Relaxed structures from a DFT study of these cases:
- trihydrido(trimethylamine)aluminium adsorbed on a full inhibitor layer of butanethiol (bound by BuSH → C4H9S* + ½ H2; 5.7 per nm²) on bare Ru(0001)
- the reaction AlH3(NMe3) → AlH2(NMe3)* + H* (AlH3(NMe3) = trihydrido(trimethylamine)aluminium) at a full inhibitor layer of butanethiol (bound by BuSH → C4H9S* + ½ H2; 5.7 per nm²) on bare Ru(0001)
- the reaction [C4H9S]* + AlH3(NMe3) → H* + [C4H9S]AlH2(NMe3) (AlH3(NMe3) = trihydrido(trimethylamine)aluminium) at a full inhibitor layer of butanethiol (bound by BuSH → C4H9S* + ½ H2; 5.7 per nm²) on bare Ru(0001)
- trihydrido(trimethylamine)aluminium adsorbed on a full inhibitor layer of butanethiol (bound by BuSH → C4H9S* + ½ H2; 5.7 per nm²), less one molecule per cell, on bare Ru(0001)
- the reaction AlH3(NMe3) → AlH2(NMe3)* + H* (AlH3(NMe3) = trihydrido(trimethylamine)aluminium) at a full inhibitor layer of butanethiol (bound by BuSH → C4H9S* + ½ H2; 5.7 per nm²), less one molecule per cell, on bare Ru(0001)
- the reaction [C4H9S]* + AlH3(NMe3) → H* + [C4H9S]AlH2(NMe3)* (AlH3(NMe3) = trihydrido(trimethylamine)aluminium) at a full inhibitor layer of butanethiol (bound by BuSH → C4H9S* + ½ H2; 5.7 per nm²), less one molecule per cell, on bare Ru(0001)

They can include metastable forms and reference structures, such as a clean host or a free molecule. Learned potentials proposed many of the starting structures, and made any amorphous part.

A slab (AlC39H93NRu100S9), relaxed in r2SCAN+rVV10 with the first 50 atoms held:
243
Lattice="13.485 0 0 -6.7425 11.6784 0 0 0 32.5" pbc="T T F"
Ru 0 1.557 6
Ru 2.697 1.557 6
Ru 5.394 1.557 6
Ru 8.091 1.557 6
Ru 10.788 1.557 6
Ru -1.349 3.893 6
Ru 1.348 3.893 6
Ru 4.045 3.893 6
Ru 6.742 3.893 6
Ru 9.439 3.893 6
Ru -2.697 6.229 6
Ru 0 6.229 6
Ru 2.697 6.229 6
Ru 5.394 6.229 6
Ru 8.091 6.229 6
Ru -4.046 8.564 6
Ru -1.349 8.564 6
Ru 1.348 8.564 6
Ru 4.045 8.564 6
Ru 6.742 8.564 6
Ru -5.394 10.9 6
Ru -2.697 10.9 6
Ru 0 10.9 6
Ru 2.697 10.9 6
Ru 5.394 10.9 6
Ru 1.348 0.779 8.126
Ru 4.045 0.779 8.126
Ru 6.742 0.779 8.126
Ru 9.439 0.779 8.126
Ru 12.136 0.779 8.126
Ru 0 3.114 8.126
Ru 2.697 3.114 8.126
Ru 5.394 3.114 8.126
Ru 8.091 3.114 8.126
Ru 10.788 3.114 8.126
Ru -1.349 5.45 8.126
Ru 1.348 5.45 8.126
Ru 4.045 5.45 8.126
Ru 6.742 5.45 8.126
Ru 9.439 5.45 8.126
Ru -2.697 7.786 8.126
Ru 0 7.786 8.126
Ru 2.697 7.786 8.126
Ru 5.394 7.786 8.126
Ru 8.091 7.786 8.126
Ru -4.046 10.121 8.126
Ru -1.349 10.121 8.126
Ru 1.348 10.121 8.126
Ru 4.045 10.121 8.126
Ru 6.742 10.121 8.126
Ru 5.388 1.556 10.237
Ru 8.087 1.552 10.237
Ru 10.784 1.559 10.237
Ru -1.357 3.895 10.247
Ru 1.357 3.883 10.25
Ru 6.735 3.899 10.244
Ru -2.701 6.234 10.231
Ru -0.008 6.222 10.231
Ru 8.09 6.23 10.242
Ru -4.051 8.569 10.24
Ru -1.347 8.558 10.242
Ru 1.354 8.556 10.248
Ru 4.051 8.564 10.235
Ru -2.707 10.902 10.24
Ru 0.002 10.904 10.244
Ru 2.701 10.899 10.23
Ru 0.01 1.554 10.258
Ru 2.69 1.568 10.251
Ru 4.041 3.893 10.256
Ru 9.444 3.896 10.251
Ru 2.697 6.23 10.258
Ru 5.399 6.24 10.252
Ru 6.736 8.571 10.268
Ru -5.392 10.903 10.265
Ru 5.398 10.9 10.258
Ru 1.351 0.784 12.346
Ru 4.054 0.774 12.294
Ru 6.77 0.774 12.314
Ru 9.433 0.769 12.29
Ru 12.127 0.78 12.313
Ru -0.007 3.135 12.317
Ru 5.398 3.096 12.313
Ru 8.072 3.15 12.295
Ru 10.776 3.114 12.316
Ru -1.336 5.438 12.302
Ru 4.047 5.423 12.315
Ru 9.411 5.435 12.323
Ru 1.333 5.477 12.295
Ru 6.753 5.464 12.282
Ru -2.68 7.746 12.308
Ru 0.007 7.794 12.317
Ru 2.701 7.771 12.321
Ru 5.427 7.771 12.35
Ru 8.087 7.775 12.319
Ru -4.019 10.121 12.327
Ru -1.337 10.117 12.301
Ru 1.341 10.132 12.311
Ru 4.043 10.115 12.313
Ru 6.748 10.173 12.35
Ru 2.687 3.146 12.353
S -4.024 8.487 14.02
S 4.021 8.571 14.02
S 0.021 9.321 14.044
S 5.367 1.5 14.051
S 10.656 1.567 14.061
S -0.16 4.611 14.119
S 3.594 4.292 14.295
S 8.511 4.396 14.256
S -5.879 11.31 14.321
H 6.234 4.641 15.111
H 7.098 6.189 15.129
H 2.066 5.992 15.206
H -0.137 1.6 15.317
H -2.215 4.287 15.297
C 7.187 5.121 15.349
H 8.661 1.402 15.363
H 3.501 1.671 15.494
C -0.08 0.556 15.629
C 9.711 1.263 15.633
C -1.203 4.51 15.637
C 2.841 5.34 15.616
H 12.391 0.152 15.667
C 4.499 1.259 15.665
H 4.406 0.175 15.778
H 9.885 0.202 15.834
C -4.505 8.201 15.774
H 7.904 8.395 15.792
C 3.846 8.847 15.837
H 3.69 5.958 15.931
H -1.575 6.602 15.861
H 9.154 7.134 15.939
C 0.177 9.14 15.866
H 5.81 9.674 15.949
H 3.266 9.769 15.926
H 1.006 8.448 16.028
H -0.33 11.195 16.077
H -0.822 3.66 16.21
H 3.252 8.017 16.225
H -0.746 8.651 16.186
H 1.364 10.866 16.319
C -1.131 5.788 16.445
H 5.707 7.991 16.422
H 1.377 4.053 16.523
C 5.199 8.958 16.508
H -3.937 10.118 16.538
C 0.362 10.487 16.538
H 9.894 3.173 16.569
H -0.081 6.056 16.606
H 5.199 3.005 16.682
H -2.706 8.878 16.745
C 5.196 1.919 16.835
C 10.126 2.13 16.797
C 2.347 4.496 16.777
C 7.604 4.867 16.79
C -3.785 9.063 16.788
H 1.66 0.777 16.871
H 6.247 1.608 16.877
H 11.207 2.069 16.939
H 3.032 3.655 16.931
H 8.65 5.17 16.921
C 0.637 0.39 16.959
H 7.575 3.79 16.992
H -6.007 11 17.187
H -2.916 5.633 17.643
H 6.791 6.68 17.58
H 5.7 5.313 17.695
C -1.832 5.641 17.796
C 6.751 5.611 17.807
H 8.335 1.786 17.943
H -0.133 2.162 17.906
H 1.674 6.21 17.903
C 5.086 9.377 17.974
H 4.498 10.3 18.04
C 0.132 10.444 18.047
C -0.079 1.086 18.113
C 4.501 1.569 18.147
C 9.421 1.717 18.085
H 3.433 1.802 18.057
C 2.255 5.294 18.074
H 12.373 0.728 18.172
H -1.587 4.662 18.225
C -4.317 8.769 18.19
H 8.078 8.883 18.18
H -0.884 10.082 18.238
H 4.561 0.487 18.303
H 9.635 0.665 18.305
H 3.261 5.628 18.351
H -4.13 7.716 18.432
H -1.61 7.726 18.353
H 1.13 8.55 18.438
H 6.081 9.638 18.35
H 0.172 11.465 18.44
H 3.478 8.028 18.547
H 2.153 9.97 18.659
C -1.448 6.735 18.782
C 1.139 9.583 18.794
H 5.091 7.41 18.88
C 4.477 8.312 18.877
H 0.622 4.195 18.985
H -0.39 6.663 19.047
H -3.89 10.716 19.03
H 9.632 3.633 19.075
H 4.98 3.385 19.225
C 1.645 4.501 19.22
C 7.219 5.384 19.238
C 5.083 2.303 19.345
C 9.842 2.578 19.266
C -3.726 9.664 19.269
H 1.646 1.169 19.436
H 10.918 2.481 19.443
H 2.223 3.593 19.413
H 8.243 5.746 19.369
H -2.65 9.51 19.372
C 0.598 0.858 19.457
H 6.148 2.082 19.462
H 7.21 4.323 19.494
H -2.029 6.673 19.705
H -6.169 11.477 19.726
H 4.389 8.669 19.904
H 0.926 9.556 19.866
H 6.586 5.908 19.959
H 1.617 5.083 20.144
H 9.32 2.284 20.179
H -4.181 9.466 20.243
H 3.961 11.275 20.245
H 0.104 1.422 20.253
H 4.583 2.019 20.274
Al 3.04 11.01 21.527
H 8.475 0.246 21.695
H 11.631 1.676 21.676
H 5.994 11.234 21.913
H 2.945 9.503 22.066
C 11.209 1.566 22.674
H 10.248 2.077 22.709
C 5.559 11.104 22.902
N 11.005 0.131 22.953
H 5.393 10.043 23.083
H 11.889 2.005 23.412
H 6.241 11.505 23.66
H 9.429 0.469 24.3
C 3.65 11.64 24.284
H 3.496 10.579 24.472
H 11.042 0.383 25.059

A slab (AlC39H93NRu100S9), relaxed in r2SCAN+rVV10 with the first 50 atoms held:
243
Lattice="13.485 0 0 -6.7425 11.6784 0 0 0 32.5" pbc="T T F"
Ru 0 1.557 6
Ru 2.697 1.557 6
Ru 5.394 1.557 6
Ru 8.091 1.557 6
Ru 10.788 1.557 6
Ru -1.349 3.893 6
Ru 1.348 3.893 6
Ru 4.045 3.893 6
Ru 6.742 3.893 6
Ru 9.439 3.893 6
Ru -2.697 6.229 6
Ru 0 6.229 6
Ru 2.697 6.229 6
Ru 5.394 6.229 6
Ru 8.091 6.229 6
Ru -4.046 8.564 6
Ru -1.349 8.564 6
Ru 1.348 8.564 6
Ru 4.045 8.564 6
Ru 6.742 8.564 6
Ru -5.394 10.9 6
Ru -2.697 10.9 6
Ru 0 10.9 6
Ru 2.697 10.9 6
Ru 5.394 10.9 6
Ru 1.348 0.779 8.126
Ru 4.045 0.779 8.126
Ru 6.742 0.779 8.126
Ru 9.439 0.779 8.126
Ru 12.136 0.779 8.126
Ru 0 3.114 8.126
Ru 2.697 3.114 8.126
Ru 5.394 3.114 8.126
Ru 8.091 3.114 8.126
Ru 10.788 3.114 8.126
Ru -1.349 5.45 8.126
Ru 1.348 5.45 8.126
Ru 4.045 5.45 8.126
Ru 6.742 5.45 8.126
Ru 9.439 5.45 8.126
Ru -2.697 7.786 8.126
Ru 0 7.786 8.126
Ru 2.697 7.786 8.126
Ru 5.394 7.786 8.126
Ru 8.091 7.786 8.126
Ru -4.046 10.121 8.126
Ru -1.349 10.121 8.126
Ru 1.348 10.121 8.126
Ru 4.045 10.121 8.126
Ru 6.742 10.121 8.126
Ru 5.388 1.556 10.237
Ru 8.089 1.551 10.236
Ru 10.782 1.559 10.236
Ru -1.357 3.893 10.246
Ru 6.732 3.898 10.244
Ru 9.442 3.895 10.249
Ru -2.7 6.233 10.232
Ru -0.006 6.223 10.231
Ru 5.399 6.238 10.238
Ru 8.091 6.23 10.242
Ru -4.051 8.57 10.234
Ru -1.345 8.555 10.244
Ru 4.055 8.566 10.24
Ru -2.707 10.903 10.244
Ru 0.005 10.904 10.245
Ru 2.698 10.902 10.231
Ru 0.011 1.555 10.261
Ru 2.687 1.572 10.255
Ru 1.357 3.888 10.258
Ru 4.035 3.894 10.259
Ru 2.7 6.234 10.265
Ru 1.357 8.556 10.258
Ru 6.738 8.567 10.255
Ru -5.392 10.907 10.263
Ru 5.393 10.899 10.262
Ru 1.349 0.784 12.349
Ru 4.05 0.775 12.293
Ru 6.774 0.77 12.309
Ru 9.43 0.769 12.293
Ru 12.129 0.782 12.312
Ru -0.018 3.131 12.32
Ru 5.396 3.096 12.314
Ru 10.777 3.117 12.313
Ru 8.071 3.154 12.295
Ru -1.331 5.433 12.286
Ru 4.051 5.426 12.317
Ru 9.409 5.434 12.322
Ru 1.3 5.487 12.315
Ru 6.742 5.475 12.276
Ru -2.683 7.745 12.306
Ru 0.003 7.81 12.319
Ru 2.703 7.766 12.337
Ru 5.408 7.783 12.332
Ru 8.079 7.772 12.318
Ru -4.022 10.121 12.324
Ru -1.35 10.114 12.298
Ru 1.346 10.125 12.312
Ru 4.044 10.118 12.322
Ru 6.743 10.167 12.341
Ru 2.686 3.149 12.367
S 5.389 1.467 14.035
S -4.027 8.483 14.013
S 10.657 1.574 14.057
S 4.135 8.604 14.078
S 0.039 9.326 14.07
S -0.031 4.617 14.167
S 3.65 4.296 14.305
S 8.543 4.381 14.259
S -5.889 11.282 14.303
H 6.269 4.64 15.114
H -1.604 6.217 15.085
H 7.135 6.19 15.086
H -2.204 4.563 15.226
C 7.224 5.128 15.336
H 2.049 5.879 15.279
H -0.21 1.507 15.375
H 8.69 1.557 15.405
C -1.332 5.2 15.385
C -0.115 0.451 15.64
C 9.733 1.338 15.647
H 3.628 1.598 15.596
C 2.962 5.391 15.625
H 5.849 9.306 15.555
H 12.37 0.008 15.663
H 4.52 0.068 15.739
C 4.625 1.156 15.68
H 1.288 8.199 15.744
C 5.005 8.63 15.719
H 3.734 6.155 15.754
C -4.439 8.198 15.783
C 0.329 8.725 15.786
H 9.824 0.266 15.851
H 9.213 7.128 15.935
H 5.395 7.618 15.853
H 7.975 8.404 15.856
H -0.462 7.995 15.979
H 10.03 3.239 16.574
H -3.812 10.099 16.552
H 1.128 10.551 16.586
H 5.528 2.817 16.68
H -2.581 8.847 16.661
H 3.716 10.048 16.697
H -0.615 10.401 16.742
C 5.406 1.739 16.837
C 10.253 2.189 16.785
H 1.882 3.952 16.794
C 7.639 4.92 16.785
C -0.821 5.152 16.81
C -3.656 9.037 16.771
C 0.325 9.84 16.812
H 1.62 0.69 16.889
H 6.414 1.308 16.868
H 11.341 2.101 16.853
C 2.756 4.606 16.906
H 8.67 5.271 16.92
H 0.137 5.677 16.873
C 4.14 9.054 16.888
C 0.618 0.246 16.954
H 7.652 3.847 17.011
H 3.293 8.366 16.988
H 3.614 3.945 17.071
H -0.631 4.112 17.106
H -5.967 10.85 17.114
H 6.717 6.711 17.497
H -1.978 6.836 17.458
H -2.782 5.299 17.683
H 5.708 5.285 17.664
C 6.738 5.651 17.769
C -1.812 5.799 17.772
H 1.823 6.266 17.927
H 8.528 1.845 18.028
H -0.206 1.91 18.042
H 3.65 1.828 18.077
C 9.62 1.774 18.109
C 2.587 5.506 18.128
H 5.809 9.736 18.057
H 12.336 0.437 18.166
C -0.122 0.822 18.157
C 4.687 1.478 18.158
C -4.108 8.715 18.194
C 4.945 9.075 18.188
C 0.489 9.289 18.225
H 4.626 0.397 18.32
H 9.84 0.714 18.287
H 3.52 6.059 18.3
H 1.42 8.715 18.281
H 8.297 8.893 18.272
H -3.97 7.642 18.375
H 5.352 8.076 18.371
H -0.319 8.573 18.424
H -3.55 10.587 19.13
H 1.285 11.103 19.102
H 5.362 3.236 19.217
H 9.861 3.659 19.152
H 1.284 4.159 19.195
C 7.209 5.507 19.211
C -1.348 5.771 19.221
H -2.3 9.343 19.209
H 3.709 10.514 19.245
C 5.359 2.151 19.345
C 10.105 2.603 19.29
H 8.203 5.944 19.336
H -0.391 6.287 19.337
C -3.377 9.517 19.26
C 0.489 10.378 19.288
H -0.457 10.923 19.293
H 6.4 1.828 19.444
H 11.191 2.523 19.397
C 2.209 4.715 19.372
C 4.139 9.521 19.399
C 0.562 0.492 19.475
H 1.565 0.925 19.526
H 7.272 4.457 19.503
H 2.984 3.989 19.634
H -1.212 4.741 19.562
H 3.313 8.834 19.597
H -6.076 11.089 19.602
H 6.535 6.01 19.909
H -2.072 6.251 19.884
H 9.649 2.274 20.227
H 2.049 5.368 20.234
H -0.001 0.863 20.333
H 4.843 1.924 20.281
H -3.712 9.25 20.264
H 4.761 9.565 20.295
H 0.641 9.966 20.288
H 0.566 3.303 21.189
H 2.651 1.675 21.937
H -0.822 2.58 22.027
C -0.083 3.379 22.06
H -0.59 4.35 22.053
H 2.369 4.277 22.48
H 0.501 0.436 23.085
Al 1.729 1.456 23.232
N 0.733 3.233 23.283
C 1.721 4.328 23.353
H 1.213 5.298 23.378
H 2.323 4.206 24.252
H -0.85 2.446 24.417
C -0.143 3.272 24.47
H -0.688 4.221 24.51
H 2.469 1.504 24.653
H 0.467 3.161 25.365

A slab (C36H81Ru100S9), relaxed in r2SCAN+rVV10 with the first 50 atoms held:
226
Lattice="13.485 0 0 -6.7425 11.6784 0 0 0 27.5" pbc="T T F"
Ru 0 1.557 6
Ru 2.697 1.557 6
Ru 5.394 1.557 6
Ru 8.091 1.557 6
Ru 10.788 1.557 6
Ru -1.349 3.893 6
Ru 1.348 3.893 6
Ru 4.045 3.893 6
Ru 6.742 3.893 6
Ru 9.439 3.893 6
Ru -2.697 6.229 6
Ru 0 6.229 6
Ru 2.697 6.229 6
Ru 5.394 6.229 6
Ru 8.091 6.229 6
Ru -4.046 8.564 6
Ru -1.349 8.564 6
Ru 1.348 8.564 6
Ru 4.045 8.564 6
Ru 6.742 8.564 6
Ru -5.394 10.9 6
Ru -2.697 10.9 6
Ru 0 10.9 6
Ru 2.697 10.9 6
Ru 5.394 10.9 6
Ru 1.348 0.779 8.126
Ru 4.045 0.779 8.126
Ru 6.742 0.779 8.126
Ru 9.439 0.779 8.126
Ru 12.136 0.779 8.126
Ru 0 3.114 8.126
Ru 2.697 3.114 8.126
Ru 5.394 3.114 8.126
Ru 8.091 3.114 8.126
Ru 10.788 3.114 8.126
Ru -1.349 5.45 8.126
Ru 1.348 5.45 8.126
Ru 4.045 5.45 8.126
Ru 6.742 5.45 8.126
Ru 9.439 5.45 8.126
Ru -2.697 7.786 8.126
Ru 0 7.786 8.126
Ru 2.697 7.786 8.126
Ru 5.394 7.786 8.126
Ru 8.091 7.786 8.126
Ru -4.046 10.121 8.126
Ru -1.349 10.121 8.126
Ru 1.348 10.121 8.126
Ru 4.045 10.121 8.126
Ru 6.742 10.121 8.126
Ru 5.388 1.557 10.237
Ru 8.09 1.551 10.236
Ru 10.782 1.559 10.236
Ru -1.357 3.893 10.246
Ru 6.732 3.898 10.243
Ru 9.443 3.896 10.249
Ru -2.701 6.233 10.233
Ru -0.005 6.224 10.232
Ru 5.398 6.238 10.238
Ru 8.091 6.23 10.241
Ru -4.051 8.569 10.234
Ru -1.345 8.555 10.244
Ru 4.056 8.566 10.241
Ru -2.707 10.902 10.244
Ru 0.006 10.904 10.245
Ru 2.698 10.902 10.231
Ru 0.012 1.555 10.261
Ru 2.687 1.572 10.256
Ru 1.358 3.887 10.259
Ru 4.035 3.894 10.26
Ru 2.7 6.234 10.265
Ru 1.357 8.557 10.259
Ru 6.737 8.567 10.256
Ru -5.392 10.908 10.263
Ru 5.393 10.898 10.261
Ru 4.05 0.774 12.293
Ru 6.776 0.771 12.308
Ru 9.431 0.769 12.292
Ru 12.131 0.781 12.311
Ru -0.017 3.131 12.321
Ru 5.397 3.097 12.314
Ru 10.778 3.117 12.313
Ru 8.072 3.154 12.294
Ru -1.331 5.434 12.286
Ru 4.05 5.426 12.319
Ru 9.408 5.433 12.322
Ru 1.301 5.487 12.315
Ru 6.742 5.475 12.276
Ru -2.682 7.745 12.306
Ru 0.003 7.811 12.32
Ru 2.703 7.766 12.337
Ru 5.407 7.783 12.333
Ru 8.08 7.772 12.318
Ru -4.022 10.12 12.324
Ru -1.349 10.113 12.298
Ru 1.346 10.125 12.313
Ru 4.045 10.118 12.322
Ru 6.743 10.167 12.342
Ru 1.349 0.784 12.351
Ru 2.687 3.149 12.369
S 5.392 1.466 14.03
S -4.026 8.482 14.011
S 10.664 1.572 14.055
S 4.135 8.606 14.079
S 0.044 9.326 14.075
S -0.04 4.62 14.164
S 3.646 4.296 14.309
S 8.548 4.377 14.261
S -5.889 11.282 14.306
H 6.274 4.635 15.116
H -1.614 6.205 15.101
H 7.136 6.185 15.081
H -2.203 4.547 15.236
C 7.228 5.124 15.335
H 2.027 5.846 15.311
H -0.217 1.51 15.365
H 8.689 1.549 15.388
C -1.335 5.189 15.394
H 5.864 9.304 15.536
C -0.102 0.462 15.647
C 9.73 1.326 15.636
H 3.653 1.6 15.615
C 2.948 5.367 15.647
H 12.391 0.005 15.7
H 4.534 0.062 15.733
C 4.647 1.149 15.681
H 1.313 8.187 15.726
C 5.018 8.633 15.711
H 9.817 0.253 15.834
H 3.71 6.139 15.784
H 5.402 7.619 15.847
C -4.438 8.199 15.781
C 0.351 8.706 15.781
H 9.204 7.127 15.931
H 7.978 8.415 15.857
H -0.434 7.968 15.97
H -3.789 10.092 16.55
H 10.026 3.222 16.572
H 1.145 10.524 16.603
H 5.567 2.796 16.688
H -2.573 8.825 16.657
H 3.728 10.055 16.683
H 1.666 0.73 16.839
H 6.459 1.284 16.833
C 5.45 1.715 16.83
C 10.242 2.171 16.782
H 1.888 3.9 16.8
C 7.642 4.924 16.785
C -0.812 5.136 16.815
C -3.645 9.029 16.768
C 0.346 9.807 16.822
H -0.597 10.364 16.764
C 0.664 0.297 16.95
H 11.329 2.077 16.863
C 2.757 4.559 16.917
H 8.672 5.277 16.921
H 0.144 5.666 16.873
C 4.165 9.07 16.885
H 7.657 3.852 17.017
H 3.327 8.374 17.009
H 3.623 3.902 17.062
H -0.614 4.096 17.103
H -5.924 10.906 17.145
H 6.715 6.717 17.484
H -1.971 6.81 17.484
H -2.765 5.267 17.709
H 5.706 5.292 17.654
C 6.735 5.659 17.763
C -1.796 5.772 17.791
H 8.499 1.815 17.992
H -0.132 2.009 17.98
H 1.805 6.173 17.996
H 5.841 9.793 18.02
C -0.035 0.93 18.149
H 3.721 1.783 18.103
C 9.589 1.754 18.096
H 12.428 0.539 18.224
C 4.758 1.43 18.159
C 2.595 5.43 18.161
C -4.1 8.71 18.191
C 4.987 9.123 18.173
C 0.517 9.237 18.228
H 4.7 0.346 18.301
H 9.815 0.696 18.279
H 3.516 6.004 18.319
H 1.447 8.662 18.271
H 8.308 8.903 18.272
H -3.975 7.636 18.37
H 5.409 8.132 18.368
H -0.289 8.519 18.421
H 9.8 3.645 19.133
H -3.506 10.572 19.122
H 1.317 11.041 19.122
H 5.451 3.169 19.24
C 7.197 5.525 19.207
C -1.315 5.737 19.234
H -2.28 9.305 19.205
H 3.769 10.574 19.231
C 5.454 2.081 19.344
C 10.044 2.59 19.282
H 1.348 4.043 19.261
H 8.191 5.963 19.338
H -0.352 6.244 19.339
C -3.354 9.499 19.256
C 0.524 10.312 19.305
H -0.423 10.856 19.322
H 1.723 1.076 19.411
H 6.497 1.759 19.416
H 11.126 2.516 19.418
C 2.276 4.603 19.4
C 4.19 9.578 19.386
C 0.705 0.679 19.455
H 7.262 4.477 19.507
H 3.072 3.88 19.599
H -1.183 4.709 19.579
H 3.36 8.899 19.591
H -5.964 11.285 19.661
H 6.518 6.03 19.898
H -2.025 6.225 19.906
H 9.567 2.266 20.21
H 0.2 1.149 20.302
H 4.963 1.834 20.288
H 2.159 5.226 20.289
H -3.693 9.238 20.26
H 4.817 9.62 20.279
H 0.683 9.887 20.298
